We ran r2SCAN+rVV10 on the (0001) surface of hexagonal Ge2Sb2Te5 [P-3m1] and found that its ionization potential (IP) is 4.9 eV. We ran HSE06 hybrid DFT on tetragonal Al4GeSb2Se [I-42m] and found that its theoretical minimum direct band gap is 1.36 eV and its theoretical band gap with SOC is 1.18 eV.